Calculations on MoWP2Br2 (P-6m2, #187) with LDA (remark: doubtful: it includes the strain energy of another functional's geometry) yield a ΔE_f of -0.18 eV atom⁻¹.